{"formula": "clean (110) facet of Mo", "case": "reaction MoO2Cl2 → MoO2Cl* + Cl* at a full inhibitor layer of pivalic acid (bound by tBuCOOH → C5H9O* + O* + ½ H2; 2.6 per nm²), less one molecule per cell,, 1.54 nm² surface unit cell, gas-phase pressure of 10 Pa", "xc": "transition-state theory on rev-vdW-DF2//r²SCAN+rVV10", "remark": "not checked against measurements; an upper limit; with estimated vibrations", "log10 of the reaction probability per collision (400 °C)": 0.0}